HfPo (space group P63/mmc) by r²SCAN (remark: doubtful) => Fermi velocity averaged over the Fermi surface 3.905 10⁵ m/s
Ba$_2$MgAu (space group P4/mmm, No. 123) by r²SCAN (remark: doubtful) => Fermi velocity averaged over the Fermi surface 3.770 10⁵ m/s